Task: estimate the DFT (PBEsol) result for V₂CrFe (space group Fm3̄m, no. 225) (cell parameters taken from V₂MoFe).
Answer: K0 172 GPa

Q: What does r2SCAN meta-GGA give for Hf₂CN (space group C2/m, no. 12)?
A: The Hf-site bond length averaged over the 6 nearest neighbours is 2.287 Å.

Task: estimate the r2SCAN+D3(BJ) result for C2H7N3Se2 (space group P-1).
Answer: atomic volume 10.4 Å^3/atom

Q: What does WC give for Li₃CeSb₂ (space group P3̄m1, no. 164)?
A: The net magnetization is 0.16 μ_B/atom.

Task: estimate the PET-OMat-S (machine-learned potential) result for CoNiFe6 (space group Cmmm).
Answer: lowest optical phonon frequency at Γ (imaginary shown as negative) 36.06 cm-1

Task: estimate the DFT (PBEsol) result for Fe4Pd4Pt5 (space group I4/m).
Answer: net magnetization 1.19 μ_B/atom

Q: What does PBEsol+DMFT give for Ni₈Mg (space group I4/mmm, no. 139) (cell parameters taken from Ni₈Al)?
A: The computed energy band gap is 0.00 eV.

Q: What does DFT (PBEsol) give for a freestanding sheet of MoSSe?
A: The orientationally averaged effective hole mass (harmonic average) is 0.653 m_e and the average in-plane Young's modulus Y2D is 123.9 N/m.

Task: estimate the DFT-LDA result for Au₃CuSn₃ (space group R3̄, no. 148).
Answer: electronic density of states near the Fermi level (within about 0.4 eV) 0.351 states/eV per atom

Q: What does r2SCAN meta-GGA give for ordered Mg₀.₅Zn₀.₅O (space group C2/m, no. 12) (at 4 GPa)?
A: The electron effective mass is 0.31 m_e.

Task: estimate the HSE06+D3 result for silicon tetrabromide (space group C2/c, no. 15) (at 8 GPa).
Answer: lattice parameter along the a axis 11.04 Å, b-axis lattice constant 4.963 Å, c lattice constant 9.863 Å, calculated density 4.784 g/cc, average nearest-neighbour interatomic distance 2.161 Å and Si-site bond length averaged over the 4 nearest neighbours 2.161 Å
When SiBr4 (phase not stated) at ambient pressure is measured, the density is 3.292 g/cm³ (194 K, solid).

Task: estimate the SCAN+rVV10 result for MnPdPtO₆ (space group P3̄1c, no. 163) (FM).
Answer: net magnetization 0.33 μ_B/atom

Task: estimate the MACE-MPA-0 (machine-learned potential) result for Co₂NiSi₂ (space group P3m1, no. 156).
Answer: formation enthalpy -0.11 eV per atom

Task: estimate the BLYP result for Hf₅Mn₄Co (space group P4/mmm, no. 123) (cell parameters taken from Hf₅Ru₄Co).
Answer: electronic density of states near the Fermi level (within about 0.2 eV) 1.037 states/eV per atom, spin polarisation of the electronic states near the Fermi level -52.67 % and largest atomic spin magnetic moment 0.906 μB

Task: estimate the r2SCAN+D3(BJ) result for HfTiVSe₆ (space group Cm, no. 8) (uniaxial strain ε = -3% along [010]).
Answer: electronic density of states near the Fermi level (within about 0.2 eV) 0.393 states/eV per atom, spin polarisation of the electronic states near the Fermi level 66.09 %, largest atomic spin magnetic moment 1.458 μB, strain energy Es 6.765 meV per atom and applied uniaxial stress (σ > 0 for tension) -3.182 GPa

Task: estimate the MGGAC result for Ir₈Ge (space group I4/mmm, no. 139).
Answer: electronic density of states near the Fermi level (within about 0.2 eV) 1.192 states/eV per atom